Compound  Space group  Functional  K0 [GPa]
NbScSr2O6  C2/m, monoclinic  MACE-MPA-0+D3(BJ) (machine-learned potential)  150
Al2Mo3Ti3  Pmm2, orthorhombic  DFT (PBEsol)  170
Rh5Mo  P-62m, hexagonal  PET-OMAD-S (machine-learned potential)  300
AuLa2Si  Pmmm, orthorhombic  DFT (PBEsol)  70
VMg4SbAs6  Cm, monoclinic  DFT (PBEsol)  49
Al4P2AsSb  R3m, rhombohedral  PET-OMat-S (machine-learned potential)  66
Hg2CdSeTe2  I-4m2, tetragonal  Stillinger-Weber (force field)  45
Al6RhGe2  P-62m, hexagonal  PET-OMAD-S (machine-learned potential)  88
GaInSc2O6  P-3m1, trigonal  DFT (PBEsol)  168
BiLuLi2Te4  P2/m, monoclinic  DFT (PBEsol)  35
Ag2CsCl3  Immm, orthorhombic  DFT (PBEsol)  29
Ti4SiC3  Pm-3m, cubic  PET-MAD-S 1.6 (machine-learned potential)  200
AlPSnS  P3m1, trigonal  PET-OMat-S+D3(BJ) (machine-learned potential)  35
InGa3As2Sb2  Amm2  DFT (PBEsol)  55
ordered HgS0.25Te0.75  Cm, monoclinic  Stillinger-Weber (force field)  47
TiNbMo4  F-43m  HSE06 hybrid DFT  233
Pt3TeSSe4  P3m1, trigonal  rVV10  54
ZnMgGeSe4  I-4, tetragonal  DFT (PBEsol)  37
WV3S8  P-6m2  rVV10  53
VRuIrGa  F-43m  MACE-MPA-0 (machine-learned potential)  243
PtSrSi2  R-3m, rhombohedral  DFT (PBEsol)  88
ordered In0.2Ga0.8As  R3m, rhombohedral  GFN1-xTB (tight binding)  58
Cu2Mg2Ba  I4/mmm, tetragonal  DFT (PBEsol)  42
SnGe8Si3  P3m1, trigonal  HSE06 hybrid DFT  74